Simulation summary

(13-41) In3KCl4 surface (No. 160) / r2SCAN+rVV10 (remark: perhaps lowered by a distortion) / specific surface energy: 0.3 J/m^2
SnLa31O32Se8S16 (No. 25) / r2SCAN meta-GGA / volume per atom: 20 A^3/atom
KSc2Ta3O2N3 (P3m1) / r2SCAN meta-GGA / heat of formation: -2.0 eV/atom
In3N (No. 44) / r2SCAN meta-GGA / heat of formation: 0.1 eV/atom